{"formula": "ScWN3", "sg": "R3c, No. 161", "xc": "HSE06", "calculated energy gap [eV]": 2.45}
{"formula": "Ba2Pd6GaP", "sg": "R-3m, No. 166", "xc": "r²SCAN", "ε_2^inter(3 eV)": 11, "ε_2^inter(5 eV)": 5.0}
{"formula": "Pt3AgB", "sg": "R-3m", "xc": "r²SCAN", "ΔH_f [eV/atom]": -0.24}
{"formula": "K3SiTe3", "sg": "C2/m, No. 12", "xc": "r2SCAN+rVV10", "potassium 3p occupation number per atom": 6.0, "VBM-referenced center of mass of the occupied K 3p partial DOS [eV]": -13.84, "silicon 3p occupation number per atom": 2.5, "tellurium 5s occupation number per atom": 1.8, "VBM-referenced center of mass of the occupied Te 5s partial DOS [eV]": -10.06, "tellurium 5p occupation number per atom": 4.9}
{"formula": "(ClO2)NbF6", "sg": "Pmmn, No. 59", "xc": "r2SCAN+rVV10", "electric field gradient (EFG) V_zz at niobium nuclei [×10²¹ V/m²]": -3.73, "EFG asymmetry (Nb)": 0.14, "Nb quadrupolar coupling constant C_Q (absolute value) [MHz]": 28.8, "highest ν_NQR(Nb) [MHz]": 4.80, "electric field gradient (EFG) V_zz at chlorine nuclei [×10²¹ V/m²]": -20.0, "EFG asymmetry (Cl)": 0.14}
{"formula": "CaMgCu", "sg": "P-62m, No. 189", "xc": "r²SCAN", "ΔH_f [eV/atom]": -0.09}
{"formula": "Y6Mg23Ru", "sg": "Fm-3m", "xc": "r²SCAN", "CIELAB lightness L*": 87, "a*": -1, "color parameter b*": 1, "C* (CIELAB color)": 1}
{"formula": "YSc3(BO3)4", "sg": "R32, No. 155", "xc": "r2SCAN shifted to the HSE06 gap", "direct optical absorption onset E_onset at 1 μm⁻¹ [eV]": 6.82, "calculated absorption onset energy minus bandgap [eV]": 0.24, "direct optical absorption onset E_onset at 10 μm⁻¹ [eV]": 7.16, "direct absorption coefficient at 589 nm [per μm]": 0.00, "theoretical maximum power conversion efficiency of a 0.5 μm thick solar cell from direct absorption [%]": 0.0}
{"formula": "MgAu6", "sg": "P4/mmm, No. 123", "xc": "r²SCAN", "CIELAB lightness L*": 86, "a*": 2, "color parameter b*": 15, "C* (CIELAB color)": 15}
{"formula": "Ti2Cd", "sg": "I4/mmm, No. 139", "xc": "r²SCAN", "titanium 3d occupation number per atom": 3.0, "Ti 3d-band center vs. E_F (occupied states) [eV]": -1.35, "cadmium 4d occupation number per atom": 9.9, "Cd 4d-band center vs. E_F (occupied states) [eV]": -9.12}
{"formula": "Y3Mg2C", "sg": "Cmmm, No. 65", "xc": "r²SCAN", "site-resolved magnetic moment (Mg) [μ_B]": 0.04, "site-resolved magnetic moment (C) [μ_B]": -0.06}
{"formula": "Ta2Nb5Co6", "sg": "R-3m", "xc": "r²SCAN", "average Bader charge of Ta [e]": 0.61, "average Bader charge of Nb [e]": 0.66, "average Bader charge of Co [e]": -0.75}
{"formula": "Pb2OsO5(OH)", "sg": "Cm, No. 8", "xc": "r²SCAN", "E above hull [meV atom⁻¹]": 0.0, "atomization energy per atom [eV/atom]": 4.47, "calculated density [g/cm3]": 8.48, "DFT+SOC formation energy [eV/atom]": -1.093}
{"formula": "HfNi7As2", "sg": "I4/mmm, No. 139", "xc": "r²SCAN", "J_s [T]": 0.068, "P(E_F) [%]": 7}
{"formula": "Au4InSn5", "sg": "Immm, No. 71", "xc": "r²SCAN", "absorption cross section per particle volume (C_abs/V) for a small sphere immersed in water, 400 to 700 nm [μm²/μm³]": 14, "absorption cross section per particle volume (C_abs/V) for a small sphere immersed in water, 700 to 1350 nm [μm²/μm³]": 2.5}
{"formula": "CaPt4P2", "sg": "P42/mnm, No. 136", "xc": "r²SCAN", "ε_2^inter(3 eV)": 9.9, "ε_2^inter(5 eV)": 6.7}